First-principles data

compound	case	theory	remark	electron affinity [eV]
GeP	sheet	DFT-PBEsol	-	4.16
CrMoO6	sheet, -0.5% biaxial strain in its plane	DFT (LDA)	doubtful	7.66
Al4Se3S	2D sheet	HSE06@PBE	-	3.61
WS2	sheet	DFT (r2SCAN)	-	3.99
tin monoselenide (SnSe)	2D sheet, +3% in-plane biaxial strain	DFT-PBEsol	-	3.64
nickel(II) bromide (NiBr2)	2D sheet, uniaxially strained in-plane by -2%, normal to a shortest lattice vector	DFT-PBE	-	4.92
HfSSe	2D sheet	DFT (LDA)	-	5.32
Hf2Ti2S4TeSe3	2D sheet, uniaxially strained by +0.75% along a shortest lattice vector	DFT (r2SCAN)	doubtful	5.41